DFT results

cubic GaLi3SrTe4 [No. 215] / r²SCAN / volume 31.5 Å³/atom